formula; symmetry; functional; energy of formation [eV/atom]
Ba2SrZr3O9; Cmmm; DFT (PBEsol); -3.38